{"formula": "SrGdO(BO₃)", "sg": "Pnma, #62", "xc": "r2SCAN", "calculated band gap [eV]": 4.53}
{"formula": "NaPdCl4", "sg": "P21/c", "xc": "HSE06", "calculated band gap [eV]": 1.99}
{"formula": "MnTa₃Te₈", "sg": "R3m, #160", "xc": "HSE06", "calculated band gap [eV]": 0.00}
{"formula": "Cs2Na2B10O17", "sg": "C2/c", "xc": "HSE06", "calculated band gap [eV]": 6.46}
{"formula": "Ag₂NiVSe₄", "sg": "P4̄2m, #111", "xc": "HSE06", "calculated band gap [eV]": 1.38}
{"formula": "Cs₂Bi₂USe₆", "sg": "C2/m, #12", "xc": "HSE06", "calculated band gap [eV]": 2.46}
{"formula": "C₂₃H₁₄O₃", "sg": "P1̄, #2", "xc": "HSE06", "calculated band gap [eV]": 3.22}
{"formula": "MgZrBi₂", "sg": "P4/mmm, #123", "xc": "HSE06", "calculated band gap [eV]": 0.00}
{"formula": "ScPSe4", "sg": "P-1", "xc": "HSE06", "calculated band gap [eV]": 1.74}
{"formula": "NiMn₂SnO₆", "sg": "P1, #1", "xc": "HSE06", "calculated band gap [eV]": 1.82}
{"formula": "Mn₂RhS₄", "sg": "P4₁22, #91", "xc": "r2SCAN", "calculated band gap [eV]": 0.32}
{"formula": "Sm₂Ta₂O₇Cl₂", "sg": "C2/m, #12", "xc": "GW (G₀W₀@r2SCAN)", "remark": "4f levels left out", "calculated band gap [eV]": 5.16}
{"formula": "K2BaCe3O8", "sg": "R3m", "xc": "HSE06", "calculated band gap [eV]": 4.15}
{"formula": "ScHfZr₂N₄", "sg": "P2/m, #10", "xc": "r2SCAN", "calculated band gap [eV]": 0.00}
{"formula": "Cs2Rb3KBr6", "sg": "C2/m", "xc": "HSE06", "calculated band gap [eV]": 5.51}
{"formula": "Cs₃ScNp₂Te₆", "sg": "C2/m, #12", "xc": "HSE06", "calculated band gap [eV]": 1.30}
{"formula": "La₅NSe₄", "sg": "I4/mmm, #139", "xc": "HSE06", "calculated band gap [eV]": 0.00}
{"formula": "ordered Ni₃Sb₀.₅As₀.₅", "sg": "P4/mmm, #123", "xc": "r2SCAN", "calculated band gap [eV]": 0.00}
{"formula": "MnAlCr4S8", "sg": "F-43m", "xc": "HSE06", "calculated band gap [eV]": 0.00}
{"formula": "Ag₅Au", "sg": "P4/mmm, #123", "xc": "r2SCAN", "calculated band gap [eV]": 0.00}
{"formula": "TiNi₆Cu", "sg": "P4/mmm, #123", "xc": "r2SCAN", "calculated band gap [eV]": 0.00}
{"formula": "CaCo(CO₃)₂", "sg": "R3̄, #148", "xc": "HSE06", "calculated band gap [eV]": 4.68}
{"formula": "NiCl₂·4H₂O", "sg": "P2₁/c, #14", "xc": "HSE06", "calculated band gap [eV]": 5.59}
{"formula": "C₁₀H₆Br₄Cl₂CuN₂", "sg": "C2/c, #15", "xc": "HSE06", "calculated band gap [eV]": 2.93}